Computed values

crystal & symmetry & system & functional & K0 [GPa] \\
\hline
CrFeIr₆ & P4/mmm & 1 + 1 superlattice & SevenNet-0 (machine-learned potential) & 323 \\
Hf₃Al & Pmmn & - & MACE-MPA-0 (machine-learned potential) & 113 \\